First-principles data

Q: What does r2SCAN+U+rVV10 give for the (0 1 0) face of VO(SO<sub>4</sub>) (vanadyl sulfate) (Cc)?
A: The ionization energy is 7.33 eV.

Q: What does r2SCAN+rVV10 give for the Pb<sub>3</sub>Ir<sub>2</sub>S<sub>3</sub>(11-20) surface (R-3)?
A: The ionization energy is 4.24 eV.

Task: estimate the r²SCAN result for the ScZn<sub>3</sub>As<sub>3</sub>(10-10) surface (P6<sub>3</sub>mc).
Answer: ionization energy 4.48 eV

Q: What does r²SCAN give for the (10-10) face of BaSnO<sub>3</sub> (barium stannate) (P6<sub>3</sub>/mmc)?
A: The ionization energy is 5.24 eV.
Experimentally, BaSnO3 (Pm-3m) has an ionisation energy of 7.01 eV.

Q: What does r²SCAN give for the double perovskite Ba<sub>2</sub>CaMoO<sub>6</sub>(1 1 0) surface?
A: The ionization energy is 5.11 eV.

Task: estimate the r²SCAN result for the (010) surface of Ba2YInO5 (Ima2).
Answer: ionization energy 5.27 eV

Task: estimate the r²SCAN result for the CsNaCa<sub>2</sub>Re<sub>2</sub>O<sub>10</sub>(0 0 1) surface (P4/nmm).
Answer: ionization energy 4.59 eV

Task: estimate the r²SCAN result for the (1 1 1) face of Ag<sub>2</sub>SeO<sub>4</sub> (silver selenate) (Fddd).
Answer: ionization energy 5.87 eV

Q: What does r2SCAN+rVV10 give for the KAuIn<sub>2</sub>S<sub>4</sub>(01-12) surface (P-3m1)?
A: The ionization energy is 5.32 eV.

Task: estimate the r2SCAN+D4 result for the MoTeSe(0001) surface (P-3m1).
Answer: ionization energy 5.67 eV

Q: What does r2SCAN+U give for the (311) surface of Hf2TiO6 (Pbcn)?
A: The ionization energy is 7.02 eV.

Task: estimate the r²SCAN result for the (310) surface of Li7Zn4GaN6 (C222).
Answer: ionization energy 3.64 eV

Q: What does r2SCAN+rVV10 give for the B<sub>2</sub>SO<sub>6</sub>(0 0 1) surface (P2<sub>1</sub>/c)?
A: The ionization energy is 8.49 eV.

Q: What does r2SCAN+rVV10 give for the CuMg<sub>3</sub>AlTe<sub>5</sub>(0 1 1) surface (C222)?
A: The ionization energy is 5.29 eV.

Task: estimate the r²SCAN result for the LiNbO3-type zinc metastannate(11-20) surface (R3c).
Answer: ionization energy 7.21 eV

Task: estimate the r²SCAN result for the (0 1 0) face of MgSiO<sub>3</sub> (magnesium metasilicate) (P-1).
Answer: ionization energy 6.94 eV

Task: estimate the r2SCAN+rVV10 result for the CsBeAlTe<sub>3</sub>(0 0 1) surface (C2/c).
Answer: ionization energy 4.34 eV

Task: estimate the r²SCAN result for the (001) surface of CoGa2N3 (P-4m2).
Answer: ionization energy 5.43 eV

Q: What does r²SCAN give for the CaFe2O4-type strontium indate(1 0 0) surface?
A: The ionization energy is 3.81 eV.

Q: What does r2SCAN+rVV10 give for the CsCaAlTe<sub>3</sub>(0 1 0) surface (Cmcm)?
A: The ionization energy is 2.90 eV.

Q: What does r²SCAN give for the Zr<sub>2</sub>ON<sub>2</sub>(01-11) surface (P-3m1)?
A: The ionization energy is 6.07 eV.

Q: What does r2SCAN+rVV10 give for the (001) surface of AcOI (P4/nmm)?
A: The ionization energy is 6.84 eV.

Task: estimate the r2SCAN+U+rVV10 result for the CuMg<sub>2</sub>O<sub>3</sub>(1 0 3) surface (Immm).
Answer: ionization energy 5.18 eV

Task: estimate the r²SCAN result for the CdBe<sub>2</sub>Se<sub>3</sub>(1 0 0) surface (Fdd2).
Answer: ionization energy 6.14 eV

Task: estimate the r²SCAN result for the (100) surface of ZnS2 (Pa-3).
Answer: ionization energy 5.37 eV

Q: What does r2SCAN+rVV10 give for the CdBeTe<sub>2</sub>(1 0 0) surface (P4<sub>1</sub>2<sub>1</sub>2)?
A: The ionization energy is 5.74 eV.

Task: estimate the r²SCAN result for the KGdN<sub>2</sub>H<sub>2</sub>(10-14) surface (R-3m).
Answer: ionization energy 2.64 eV

Task: estimate the r2SCAN+rVV10 result for the CsLuO<sub>2</sub>(0001) surface (R-3m).
Answer: ionization energy 1.82 eV

Task: estimate the r2SCAN+rVV10 result for the (0 0 1) face of NbO(AsO<sub>4</sub>) (P4/n).
Answer: ionization energy 9.34 eV

Q: What does r2SCAN+rVV10 give for the Hg<sub>4</sub>BeSe<sub>5</sub>(1 0 0) surface (I-4)?
A: The ionization energy is 5.49 eV.

Task: estimate the r²SCAN result for the YGaN<sub>2</sub>(1 0 0) surface (Pna2<sub>1</sub>).
Answer: ionization energy 3.57 eV

Q: What does r2SCAN+rVV10 give for the Y<sub>2</sub>ZnSe<sub>4</sub>(1 0 1) surface (Pnma)?
A: The ionization energy is 5.61 eV.